Calculated properties

When sapphire (Al₂O₃) is calculated with r²SCAN, the electronic permittivity by r2SCAN is 3.06. As measured, it has an electronic permittivity of 3.1 (single crystal, 300 K). We ran an optimally tuned hybrid (PBE-based) on AuSeO3 (P-1) and found that its tuned share of exact exchange at short range is 40.2 % and its spread of the Wannier function that it's tuned on is 1.02 Å². When a (101) slab of GdRuIn₅ (P4/mmm) is calculated with r²SCAN+rVV10, the work function is 3.50 eV. When 2H-MoSe₂ is calculated with vdW-DF3-opt2, the volume is 20.6 Å³ per atom. When alpha-MnMoO₄ is calculated with HSE06, the calculated band gap is 3.34 eV. When Pm2InTe (Cmcm) is calculated with r²SCAN, the bulk modulus is 60 GPa. We ran r²SCAN on SrCaLaSbO₆ (P1̄) and found that its net magnetic moment is 0.00 μB per atom. When a dilute As impurity in ZrTi₇N₈ (Fm3̄m) is calculated with r²SCAN, the heat of solution of As on N's site is 2.12 eV, the heat of solution of As on N's site at saturation is 3.80 eV and the change of volume by one atom of As on N's site is 14.3 Å³. When Rb₃NbTe₂Se₂ (Fmm2) is calculated with r²SCAN+rVV10, the net magnetic moment is 0.00 μB per atom. We ran r²SCAN on the (111) surface of Heusler Co2TiSn (Fm-3m) and found that its work function is 3.41 eV. We ran r²SCANh on Zn₁₆AsSe₁₅ (Cm) and found that its volume is 22.7 Å³ per atom. We ran a search for surface states (r²SCAN) on Ca₂SnO₄ (Fd3̄m) and found that its calculated reach of empty surface states into the gap is 0.00 eV, its calculated reach of filled surface states into the gap is 0.97 eV and its calculated part of the gap that surface states fill is 0.97 eV.